Simulation summary

According to MACE-MPA-0 (machine-learned potential), Co4RuNiAl2 in Cmmm has a compression modulus of 167 GPa.
According to DFT (r2SCAN), NbNi3 in P63/mmc has a ρ_calc of 9.281 g/cm³, a mean NN distance of 2.498 angstrom, a unit-cell parameter a of 5.091 angstrom, a c of 4.289 angstrom and a closest interatomic contact involving nickel of 2.482 angstrom.
According to hybrid DFT (HSE06), high-temperature hexagonal barium aluminate (+1.2% (0001) biaxial strain) has a unit-cell parameter a of 5.272 angstrom, a c of 8.844 angstrom, a ρ_calc of 3.983 g/cm³, a mean NN distance of 1.914 angstrom, a minimum first-shell distance around Al of 1.738 angstrom and a maximum distance from Al to its first-shell neighbors of 1.759 angstrom. Measurements on unstrained BaAl2O4 (H2_8, P6322) find a = 5.22, c = 8.78 Å. Measurements on unstrained BaAl2O4 (P63) find a density of 3.99 g/cm³.
At the DFT (PBEsol) level, WTa5Ti2 in P-4m2 shows a compression modulus of 199 GPa.
According to DFT (PBEsol), MgSn3Se3Te in Pmm2 has a V/N of 26 Å³ per atom.
At the PET-MAD-S 1.6 (machine-learned potential) level, Rb2Sn3Te5 in C2/m shows a V/N of 39 Å³ per atom.
According to r2SCANh, CoTeMoO6 in P21212 (remark: not the ground state) has a calculated band gap E_g of 2.8 eV.
At the DFT (r2SCAN) level, Ba2N6BrF in Pm shows a calculated smallest direct gap of 4.420 eV.
At the DFT (PBEsol) level, Ir3Fe3Cu2 in Cmmm (-1.2% (001) biaxial strain) shows a maximum distance from Cu to its first-shell neighbors of 2.648 angstrom and a relative change in the (001) interplanar spacing of 1.367 %.
According to PET-MAD-S 1.6 (machine-learned potential), MgTaAu6 in P4/mmm (-2.4% biaxial strain in the (100) plane) has an elastic strain energy of 5.785 meV/atom and a half-trace of the in-plane stress tensor (compression negative) of -2.284 GPa.
At the GAM level, Cd2Be4Se3Te3 in P3m1 (+0.8% biaxial strain in the (0001) plane) shows an elastic strain energy of 0.650 meV/atom and a half-trace of the in-plane stress tensor (compression negative) of 0.707 GPa.
According to rev-vdW-DF2, Ta2NbS6 in P-31m has a V/N of 19 Å³ per atom.